First-principles data

the reaction TaI5* → TaI4* + I* on Al-terminated Al3Ta(110) precovered with 5.7 I per nm², 1.4 nm² cell | harmonic transition-state theory on r2SCAN+rVV10//rev-vdW-DF2 (remark: the same calculation in rev-vdW-DF2 missed its lab check on clean surfaces' barriers; the layer rearranges into a higher form than its reference, and a lower one may exist; no saddle was found on the path; may be too fast, as any rise to the separated fragments isn't counted) | log10 of the forward rate constant in s⁻¹ (200 °C): 7.1 | log10 of the forward rate constant in s⁻¹ (300 °C): 8.4 | log10 of the forward rate constant in s⁻¹ (400 °C): 9.2
a-Ga-Zn-O (cation ratio Ga:Zn = 5:1), O atom (neighbours Ga at 1.91 Å (which has 4 O), Ga at 1.93 Å (4 O), Ga at 2.00 Å (4 O); 2.1 Å from the defect) at an O vacancy (charge +2; the missing O was bonded to 3 Ga; nearest metals Ga at 1.9 Å, Ga at 2.8 Å, Ga at 2.9 Å, Ga at 3.1 Å and Ga at 3.6 Å) | r2SCAN ΔSCF (remark: not checked against measurements; a learned potential made the glass; includes a lasting rearrangement of the glass; without the cell's charged background, about 0.2 eV higher per unit of positive charge) | core-level O 1s binding-energy shift (relative to its element's mean in the defect-free film): 0.92 eV
gallium(III) arsenide, pair made of an oxygen-on-arsenic substitution and hydrogen at an interstitial site (O_As–Hᵢ), charge +1, spin 1/2, about Cs symmetry, nucleus: Ga with 4 As at 2.45 Å, 3.93 Å from the atom with the most spin, mean of 2 alike | HSE06 (remark: this charge is never the stable one; the isotropic part lacks core polarization) | isotropic ⁶⁹Ga hyperfine coupling a: 78.2 MHz | axial ⁶⁹Ga hyperfine coupling b (A∥ = a + 2b): 5.67 MHz
polar orthorhombic (Pca21) Hf0.75Zr0.25O2 with Si on 3.12% of the cation sites, stress-free, one quasi-random Hf23Zr8SiO64 cell, uniform polarization reversal with oxygen crossing the cation planes, through Pbcm | r²SCAN (remark: not checked against measurements) | switching barrier: 181.8 meV per formula unit | energy of the reversed state relative to the start, with the dopants left in place: -1.4 meV per formula unit | spontaneous polarization (half the charge switched along c): 74.9 μC/cm²